First-principles data

4H-SiC (P63mc), vanadium (V, which isn't a vacancy) on Si's site next to interstitial C, 4H polytype, charge +2, spin 1/2, on the quasi-cubic site of Si, about Cs symmetry by DD-PBE0 on HSE06 geometries -> total net spin on carbon atoms 0.47 electrons, total net spin on silicon atoms 0.16 electrons, total net spin on vanadium atoms 0.37 electrons
diamond (C), Mg_C-O_C, q = 0, S = 1, approx. Cs point group by HSE (remark: the ground state is unsure) -> total net spin on carbon atoms 1.83 electrons, total net spin on magnesium atoms 0.07 electrons, total net spin on oxygen atoms 0.10 electrons
ferroelectric orthorhombic HfO2, C_O-Zr_Hf, net charge -1, electron spin 1/2, host O site with 4 bonds to Hf averaging 2.18 Å, symmetry close to C1 by DD-PBE0 on HSE06 geometries (remark: this charge is never the stable one; the electron may be partly the host's own) -> total net spin on carbon atoms 0.66 electrons, total net spin on hafnium atoms 0.07 electrons, total net spin on oxygen atoms 0.20 electrons, total net spin on zirconium atoms 0.07 electrons
monoclinic ZrO2 (P21/c), C_O-Ge_Zr, net charge -1, electron spin 1/2, host O site with 4 bonds to Zr averaging 2.21 Å, symmetry close to C1 by HSE (remark: this charge is never the stable one) -> total net spin on carbon atoms 0.73 electrons, total net spin on germanium atoms 0.00 electrons, total net spin on oxygen atoms 0.17 electrons, total net spin on zirconium atoms 0.10 electrons